Simulation summary

[WC] MnPt4Ni5 [P4/m]: average DOS within approximately ±0.2 eV of the Fermi level = 1.335 states/eV per atom, spin polarisation near the Fermi level = -32.51 %, highest spin moment of any atom = 3.292 μ_B
[r²SCAN] rhombohedral ZnSrGe2O6 [R-3]: V/N = 13.2 Å^3/atom
[SevenNet-0 (machine-learned potential)] tetragonal Ba9Ge4O [I4/m]: V/N = 37.0 Å^3/atom
[PBEsol] CsTlF2 [Amm2]: lowest zone-center optical phonon frequency (negative if imaginary) = -70.57 cm^-1, orientationally averaged electronic relative permittivity εr,∞ = 3.148, n_avg (long-wavelength limit, mean over directions) = 1.774
[r²SCAN] monoclinic SnGa2Pd3Sr3 [Cm]: formation enthalpy = -0.68 eV/atom
[HSE06] orthorhombic InTlNa2Br4 [Imma]: theoretical band-gap energy = 3.21 eV
[HSE06] orthorhombic HgFeCd2Te4 [Pmm2], uniaxial strain ∥ [010]: +0.75%: theoretical band-gap energy = 1.46 eV
[r²SCAN] Zr3TiNb2Ge4 [Amm2], +4.5% shear strain between [001] and [010]: average DOS within approximately ±0.2 eV of the Fermi level = 0.452 states/eV per atom, energy difference ΔE with respect to the unstrained lattice = 11.08 meV atom⁻¹, shear stress σs = 4.316 GPa
[PBEsol] BeTl2PbTe4 [Fmm2]: average DOS within approximately ±0.4 eV of the Fermi level = 0.371 states/eV per atom
[HSE06] hexagonal GaFeLa3S7 [P6_3], spin-restricted (remark: doubtful: it includes the strain energy of another functional's geometry): relative energy vs. the run started from ferromagnetic order = 0.59 meV per Fe atom
[PBEsol+DMFT] trigonal In4CuCo3 [P3m1]: largest screened d-shell local moment in the paramagnetic phase = 1.357 μ_B, maximum equal-time d-shell moment = 1.754 μ_B, quasiparticle mass enhancement factor m*/mb = 4.061
[PBEsol] tetragonal CuC4N6 [P4_2/mnm], fixed MnC4N6 cell: modulus of rigidity (Hill average) = 8.27 GPa, VRH Young's modulus = 21.20 GPa, stiffness matrix element C11 = 5.69 GPa, stiffness matrix element C12 = 5.16 GPa, stiffness matrix element C13 = 10.75 GPa, stiffness matrix element C33 = 179.1 GPa
[r²SCAN] rhombohedral RuFeK2O6 [R3m], uniaxial strain ∥ [0001]: -1.5%: theoretical band-gap energy = 0.00 eV
[HSE06] orthorhombic AlGa6PSb6 [Imm2], (001)-plane biaxial strain: -3%, cell clamped out of plane: theoretical band-gap energy = 0.95 eV
[PBEsol] tetragonal CoCaO2 [P4/mmm], 4 GPa (remark: doubtful): average DOS within approximately ±0.2 eV of the Fermi level = 0.750 states/eV per atom, mean magnitude of the group velocity on the Fermi surface = 2.764 10⁵ m/s
[r²SCAN] rhombohedral La5As4Sb [R-3m]: average DOS within approximately ±0.2 eV of the Fermi level = 0.079 states/eV per atom